| formula | symmetry | method | remark | result |
|---|---|---|---|---|
| Bi₅InTi₃ | P6/mmm | r²SCAN+rVV10 | elastically unstable | elastic constant (C11) 93.5 GPa; elastic constant (C12) 50.8 GPa; elastic constant (C13) 19.8 GPa; elastic constant (C33) 57.0 GPa; elastic constant (C44) -9.4 GPa |
| 6H-rubidium magnesium hydride | - | r²SCAN | - | elastic constant (C11) 70.2 GPa; elastic constant (C12) 16.1 GPa; elastic constant (C13) 8.0 GPa; elastic constant (C33) 83.4 GPa; elastic constant (C44) 24.5 GPa |
| ZnMgS₂ | Cm | r²SCAN | - | elastic constant (C44) 23.7 GPa; elastic constant (C55) 28.3 GPa; elastic constant (C66) 23.4 GPa; elastic constant (C15) 6.3 GPa; elastic constant (C25) -3.5 GPa; elastic constant (C35) -2.1 GPa |
| MoW₂Ta₈ | C2/m | r²SCAN | - | elastic constant (C46) -11.1 GPa |